Calculated properties

| crystal | case | method | remark | result |
|---|---|---|---|---|
| H transfer from adsorbed N₂H₄ to the surface, leaving adsorbed NH₂NH, on Ir(111) already bearing 1.2 MeCp ligands per square nanometer | A = 1.61 nm² | r2SCAN+rVV10//rev-vdW-DF2 | the same calculation in rev-vdW-DF2 missed its lab check on clean surfaces' barriers | activation energy (Ea) relative to the adsorbed reactant state 0.71 eV; reverse barrier height, Eb,rev, from products at infinite separation on the surface 1.04 eV |
| Ru(CH₂CHCH₂)* + O* → Ru* + CH₂CHCH₂O* on Ru(0001) | - | r2SCAN+rVV10//rev-vdW-DF2 | the same calculation in rev-vdW-DF2 missed its lab check; the saddle is only one stage's, and another may be higher; DFT didn't follow the whole path | reaction barrier referenced to the separately adsorbed reactants 2.22 eV |